Task: estimate the r²SCAN+D3(BJ) result for BaAs2O4 [R-3m].
Answer: formation energy -1.61 eV atom⁻¹

Task: estimate the HSE06+D3 result for gallium(II) sulfide [R-3m].
Answer: me* 0.52 m₀

Task: estimate the rev-vdW-DF2 result for ZrGeSeTe3 [Cmc21].
Answer: average volume per atom 28.8 Å³ per atom

Q: What does DFT-PBEsol give for FePd3B4 [Pmm2] (spins up-up-down)?
A: The mean NN distance is 2.020 Å.

Task: estimate the rMS-RPBEl result for CaPdP [P63/mmc] (+2% biaxial strain parallel to (10-10), zero out-of-plane strain).
Answer: density of states within about 0.2 eV of the Fermi energy 0.556 states/eV per atom, energy relative to the unstrained structure 8.766 meV per atom and average in-plane stress (σxx + σyy)/2 (tensile > 0) 3.295 GPa

Q: What does SOGGA give for C22H10Cl4N2 [P-1]?
A: The me* is 2.28 m₀.

Q: What does r²SCAN+D3(BJ)-ATM+SOC give for Sc4SnPTe2 [P2/m]?
A: The density of states within about 0.2 eV of the Fermi energy is 0.385 states/eV per atom.

Task: estimate the PET-OMat-S (machine-learned potential) result for MgAgP [P4/nmm].
Answer: elastic constant C44 32.83 GPa, Poisson's ratio from the Hill-averaged bulk and shear moduli 0.312, longitudinal sound speed in the polycrystalline material 4.929 km/s, transverse acoustic velocity vT in polycrystalline form 2.576 km/s and elastic-constant Debye temperature TD 327.9 K

Task: estimate the DFT-HSE06 result for CsRb2RhO4 [I-4m2].
Answer: calculated band gap 1.31 eV

Task: estimate the rVV10 result for Ta4WSSe9 [R3m].
Answer: density of states within about 0.4 eV of the Fermi energy 0.559 states/eV per atom

Task: estimate the PET-MAD-S 1.6+D3(BJ) (machine-learned potential) result for C20H14N2S6 [P21/c] (remark: without LO-TO splitting).
Answer: highest Γ-point phonon frequency 3179 cm⁻¹

Task: estimate the DFT-PBEsol result for Ti2CoMg [F-43m].
Answer: formation energy 0.14 eV atom⁻¹

Q: What does DFT-r2SCAN give for BaAg2SiS3Se [Cmm2]?
A: The me* is 0.24 m₀.

Task: estimate the N12 result for SrLaFe2O5 [P4/mmm] (remark: doubtful).
Answer: formation energy -2.11 eV atom⁻¹

Task: estimate the r²SCAN+D4 result for tetracyanoethylene [Pm-3m] (remark: doubtful: it includes the strain energy of another functional's geometry).
Answer: formation energy 0.29 eV atom⁻¹

Task: estimate the MACE-MPA-0 (machine-learned potential) result for ordered Ga0.5Al0.5As0.25Sb0.75 [C2].
Answer: Voigt–Reuss–Hill shear modulus 26.98 GPa, Young's modulus (Voigt–Reuss–Hill average) 69.13 GPa, Poisson's ratio from the Hill-averaged bulk and shear moduli 0.281, Vickers hardness (empirical model) 4.074 GPa, longitudinal sound speed in the polycrystalline material 4.354 km/s and transverse acoustic velocity vT in polycrystalline form 2.402 km/s

Q: What does DFT-r2SCAN give for NbCo4Ge5 [P4/mmm] (remark: doubtful: it includes the strain energy of another functional's geometry)?
A: The formation energy is 0.06 eV atom⁻¹.

Q: What does HSE06+D3(BJ) give for C11H6ClO3P [P-1]?
A: The calculated smallest direct gap is 3.410 eV.

Q: What does DFT-r2SCAN give for Mg3Cd2ZnS6 [P3m1] (remark: without LO-TO splitting)?
A: The highest Γ-point phonon frequency is 397 cm⁻¹.

Task: estimate the DFT-HSE06 result for Hg2Be3Se5 [R3m].
Answer: calculated smallest direct gap 0.780 eV

Task: estimate the r²SCAN+rVV10 result for Tl2MnSiSe4 [I-42m].
Answer: me* 0.32 m₀

Q: What does DSH give for 9R perovskite barium metasilicate?
A: The calculated smallest direct gap is 7.216 eV.

Q: What does DFT-PBEsol give for BaAl2PbO6 [R-3]?
A: The me* is 0.47 m₀.

Q: What does SevenNet-l3i5 (machine-learned potential) give for Co5Si3 [Cmmm]?
A: The Voigt–Reuss–Hill shear modulus is 92.72 GPa, the Young's modulus (Voigt–Reuss–Hill average) is 243.8 GPa, the Poisson's ratio from the Hill-averaged bulk and shear moduli is 0.315, the longitudinal sound speed in the polycrystalline material is 6.820 km/s, the transverse acoustic velocity vT in polycrystalline form is 3.546 km/s and the elastic-constant Debye temperature TD is 536.7 K.